At the HSE06 on r2SCAN geometries level, a Zn atom (bonded to 3 O; 3.27 Å from the defect) at an O vacancy (charge 0; the missing O was bonded to 1 Ga and 3 Zn; nearest metals Zn at 1.7 Å, Ga at 1.8 Å, Zn at 2.2 Å, Zn at 3.3 Å and Zn at 3.5 Å) in low-density non-crystalline InGaZnO4 (mass density 5.53 g/cm³) (remark: such values missed their lab check; a learned potential made the glass) shows a quadrupole coupling C_Q of ⁶⁷Zn of 50.4 MHz.